At the DFT (r2SCAN) level, ScLaAsTe (space group No. 160) shows a calculated density of 5.892 g/cc, a mean nearest-neighbour distance of 2.883 angstrom, a unit-cell edge length a of 4.151 angstrom, a lattice constant c of 21.89 angstrom and a mean La-site bond distance (CN = 6) of 3.163 angstrom.